* ZrS3(001)/Bi2Te2S(0001) heterointerface, fit 2: r2SCAN+rVV10 with HSE06 band edges valence offset (film less substrate) -1.31 eV, conduction offset (film less substrate) 0.423 eV
* Fm-3m CrN(100) on Fd-3m CoCr2O4(100): r2SCAN+rVV10 with HSE06 band edges valence offset (film less substrate) 0.972 eV, conduction offset (film less substrate) -1.26 eV
* CdGeAs2(110)/InSe(0001) [P6_3/mmc] heterointerface: r2SCAN+rVV10 with HSE06 band edges valence offset (film less substrate) 0.601 eV, conduction offset (film less substrate) -0.0668 eV
* Fm-3m PbTe(111) on R-3m KSmS2(0001): r2SCAN+rVV10 with HSE06 band edges (remark: 4f levels left out) valence offset (film less substrate) 1.48 eV, conduction offset (film less substrate) -1.23 eV
* Ba3V2O8(0001)/ZnRh2O4(111) heterointerface: r2SCAN+rVV10 with HSE06 band edges valence offset (film less substrate) -2.17 eV, conduction offset (film less substrate) 0.242 eV
* P-3m1 BaMg2P2(0001) on Pmc21 AlGaN2(100) [wurtzite (11-20)]: r2SCAN+rVV10 with HSE06 band edges valence offset (film less substrate) 0.710 eV, conduction offset (film less substrate) -1.92 eV
* CuInSe2(101)/ScAl3C3(0001) heterointerface: r2SCAN+rVV10 with HSE06 band edges valence offset (film less substrate) -1.08 eV, conduction offset (film less substrate) -1.07 eV
* CuCl(100)/monoclinic BiVO4(010) heterointerface: r2SCAN+rVV10 with HSE06 band edges valence offset (film less substrate) 1.78 eV, conduction offset (film less substrate) 1.01 eV
* monoclinic HfZrO4(001) [ferroelectric hafnia (100)]/AlF3(01-12) heterointerface: r2SCAN+rVV10 with HSE06 band edges valence offset (film less substrate) 3.23 eV, conduction offset (film less substrate) -1.80 eV
* KMgF3(100)/orthorhombic BaTiO3(100) heterointerface: r2SCAN+rVV10 with HSE06 band edges valence offset (film less substrate) -3.90 eV, conduction offset (film less substrate) 2.38 eV
* La2O2S(01-11)/Si(100) heterointerface: r2SCAN+rVV10 with HSE06 band edges valence offset (film less substrate) -2.55 eV, conduction offset (film less substrate) 0.415 eV
* Cmce KO(010) on Fm-3m KBr(100): r2SCAN+rVV10 with HSE06 band edges valence offset (film less substrate) 2.10 eV, conduction offset (film less substrate) 0.821 eV
* AgInS2(101)/CuRhO2(01-12) heterointerface: r2SCAN+rVV10 with HSE06 band edges valence offset (film less substrate) 0.183 eV, conduction offset (film less substrate) -0.654 eV
* Cu3PSe4(010)/HfS2(0001) heterointerface: r2SCAN+rVV10 with HSE06 band edges valence offset (film less substrate) 1.07 eV, conduction offset (film less substrate) 0.293 eV
* MgTe2(100)/RbBr(100) heterointerface: r2SCAN+rVV10 with HSE06 band edges valence offset (film less substrate) 1.46 eV, conduction offset (film less substrate) -2.16 eV
* CaHI(001)/ilmenite-type CaSnO3(10-14) heterointerface, fit 2: r2SCAN+rVV10 with HSE06 band edges valence offset (film less substrate) 1.03 eV, conduction offset (film less substrate) 0.139 eV